First-principles data

In2AlP2As (Cm), +2% uniaxial strain along [010], other dimensions held / PBE0 / theoretical E$_{gap}$: 2.36 eV
Sc3NbN4 (Pm-3m), on the lattice of HfSc3N4 / DFT-r2SCAN / electronic DOS in a window of about ±0.2 eV centered on the Fermi energy: 0.204 states/eV per atom